{"formula": "ZnN2H4S", "sg": "P2_1", "xc": "DFT-PBEsol", "average distance from the S site to its 6 nearest neighbors [Å]": 2.422}
{"formula": "Sn2Ge3S5", "sg": "C2/m", "xc": "DFT-PBEsol", "average distance from the S site to its 6 nearest neighbors [Å]": 2.757}
{"formula": "SnGeS2", "sg": "Cm", "xc": "DFT-PBEsol", "average distance from the S site to its 6 nearest neighbors [Å]": 2.785}
{"formula": "Sn2Ge5S7", "sg": "C2/m", "xc": "DFT-PBEsol", "average distance from the S site to its 6 nearest neighbors [Å]": 2.736}
{"formula": "Ga6SbPS4", "sg": "C2/m", "xc": "DFT-PBE", "average distance from the S site to its 6 nearest neighbors [Å]": 2.693}